Q: What does r2SCAN-D4//ωB97X-D3(BJ) give for gaseous RuI2(CO)3 (name: tricarbonyldiiodoruthenium) (remark: not checked against measurements; includes a large, rough spin-orbit shift)?
A: The ionization energy without geometry relaxation is 8.20 eV.

Q: What does rev-vdW-DF2//r2SCAN+rVV10 give for the reaction O-H* + O-Ru(C5H5)* → (O)2Ru* + CpH (later ligand exchange; following O-H* + RuCp2 → O-Ru(C5H5)* + CpH; the grafted Ru is bonded to one O and one OH of the surface) on amorphous SiO2 with 4.1 OH per nm² (1.45 nm² cell) (remark: not checked against measurements; may be largely strain; one patch of a glass that a learned potential made)?
A: The reaction energy with products at infinite separation is 4.05 eV, the reaction energy to the adsorbed products, before desorption is 0.71 eV and the E_des (product) is 3.34 eV.